rev-vdW-DF2 gives GaBNSb (Pmm2) a N(E) within ~0.2 eV of EF of 0.207 states/eV per atom.